compound & space group & system & method & remark & result \\
\hline
Pt₃ZnSb₂ & Cmcm, no. 63 & - & HSE12+SOC & - & theoretical Eg 0.00 eV \\
TiNiAl6 & C2/m & (010) surface, 5.9 Å film & r²SCAN & - & electron work function 4.39 eV \\
Pb2CdS2Se & I4/mmm & Al substituting for Pb, 1 in 10 & PBEsol & - & substitution energy -0.27 eV \\
Cs₃CoH₆ & Fm-3m, no. 225 & neutral cesium-site vacancy (6-fold site), supercell of 30 atoms & PBEsol & doubtful: two programs disagree under PBEsol & total spin moment per cell 1 μB \\
(010)-oriented Y₅TiN₆ surface & C2/m, no. 12 & 15.1 Å slab & HISS+SOC & - & near-Fermi-level density of states (DOS, window half-width ≈ 0.2 eV) 0.201 states/eV per atom \\
CaLaN₄ & C2, no. 5 & neutral lanthanum antisite on the calcium site, 24-atom host supercell, chemical potentials taken from the elemental phases & r2SCAN+SOC & doubtful: it includes the strain energy of another functional's geometry & E_f -1.25 eV \\
Sr2ZnGa3Al4 & P-4m2 & Cd substituting for Ga (4-fold site), 1 in 12 & optB88-vdW & - & near-Fermi-level density of states (DOS, window half-width ≈ 0.4 eV) 0.261 states/eV per atom \\
Nb₂CN & P-6m2, no. 187 & neutral carbon-site vacancy (site 2 of 2), supercell of 48 atoms & PBEsol & - & near-Fermi-level density of states (DOS, window half-width ≈ 0.4 eV) 0.442 states/eV per atom \\
CrMnSb2O8 & Cmmm & - & PBEsol & not the ground state; without LO-TO splitting & highest Γ-point phonon frequency 654 cm⁻¹ \\
Zr₅CuSb₃ & P6₃/mcm, no. 193 & iron substituting for copper, 1 out of 4 & SevenNet-0 (machine-learned potential) & - & substitution energy 0.31 eV \\
InNbO₃ & R-3, no. 148 & atomically thin sheet, 2 ML & HSE06 & - & theoretical Eg 1.34 eV \\
(11-20)-oriented CaCdPH surface & P6₃mc, no. 186 & 8.4 Å slab & HISS & - & theoretical Eg^dir 2.718 eV \\
TaW₃Mo₂ & P4/mmm, no. 123 & - & PBEsol & - & cell volume per atom 15.8 Å3/atom \\
Mn₃Cu₄Ge₂ & P-62m, no. 189 & arsenic substituting for germanium, 1 out of 6 & r²SCAN & doubtful & total spin moment per cell 32.73 μB \\
Sc₃ZnN & Imma, no. 74 & neutral scandium-site vacancy (13-fold site), 30-atom host supercell, chemical potentials taken from the elemental phases & N12 & doubtful: it includes the strain energy of another functional's geometry & E_f 3.16 eV \\
RbAu₃Si & R3m, no. 160 & - & SevenNet-0 (machine-learned potential) & - & wavenumber of the lowest-lying optical phonon at the Brillouin zone centre (negative if imaginary) 27.19 cm⁻¹ \\
Mo4Ru6CoNi & Cm & - & SevenNet-0 (machine-learned potential) & - & cell volume per atom 14.0 Å3/atom \\
AgHg2GaSe4 & I-42m & - & r²SCAN & - & a-axis lattice constant 6.099 Å; cell parameter along the c axis 11.71 Å \\
Pt4PdNi5 & P4/mmm & - & PBEsol & - & near-Fermi-level density of states (DOS, window half-width ≈ 0.2 eV) 1.526 states/eV per atom; spin polarization around the Fermi energy -50.41 %; isotropic shear modulus μ (Hill approximation) 101.1 GPa; VRH-averaged elastic modulus E 266.3 GPa; c11 401.1 GPa; c12 152.2 GPa \\
(101)-oriented W₂Co surface & I4/mcm, no. 140 & 11.1 Å slab & r²SCAN & - & near-Fermi-level density of states (DOS, window half-width ≈ 0.2 eV) 0.937 states/eV per atom \\
(100)-oriented MgAg₂TiSe₄ surface & I-4, no. 82 & 8.9 Å slab & PBEsol & - & electron affinity 4.89 eV \\
Ca₂Au₃Zn₆ & P31m, no. 157 & neutral zinc antisite on the gold site, supercell of 33 atoms & r²SCAN & - & average nearest-neighbor outward relaxation at the defect site -0.057 Å; maximum host-atom displacement 0.109 Å \\
ordered CaSnAs₀.₅P₀.₅ & - & (110) thin film, about 12 Å thick, with strontium in place of the outermost calcium & r²SCAN & - & near-Fermi-level density of states (DOS, window half-width ≈ 0.2 eV) 0.267 states/eV per atom \\
(001)-oriented AgInSn₃ surface & C2/m, no. 12 & 5.8 Å slab & r²SCAN & - & ⟨dNN⟩ 2.764 Å; separation of the film's two opposite outermost atomic planes 3.185 Å; shortest interatomic distance d_min 2.693 Å \\
Co5Ir7 & Cmmm & - & PBEsol & - & B0 307 GPa \\
Zr₄ZnGa & P4/mcc, no. 124 & neutral zirconium antisite on the zinc site, supercell of 24 atoms & r²SCAN & - & average nearest-neighbor outward relaxation at the defect site 0.063 Å; maximum host-atom displacement 0.086 Å \\
KS & P-62m, no. 189 & selenium substituting for sulfur (site 1 of 2), 1 out of 18 & PBEsol & - & substitution energy 0.12 eV \\
TaSi2C3 & I-4m2 & (100) surface, 7.9 Å film & PBEsol & - & near-Fermi-level density of states (DOS, window half-width ≈ 0.2 eV) 0.460 states/eV per atom \\
Ge3Si2C3 & Fmm2 & neutral Ge-on-Si antisite, 64-atom cell, from the pure elements & r²SCAN & doubtful: the cell isn't fully relaxed & E_f 0.86 eV \\
Pt₃Cu₈ & C2/m, no. 12 & - & HSE06 & doubtful: the k-mesh, or the interpolation on it, may be too coarse & near-Fermi-level density of states (DOS, window half-width ≈ 0.4 eV) 0.220 states/eV per atom \\
(100)-oriented FeCo₃Ni₂ surface & C2/m, no. 12 & 10.4 Å slab & HSE06 & doubtful: it includes the strain energy of another functional's geometry & E_surf 1.89 J/m² \\
(100)-oriented marcasite-type NiSe₂ surface & Pnnm, no. 58 & 7.3 Å slab & MS-PBEl & - & theoretical Eg 0.00 eV \\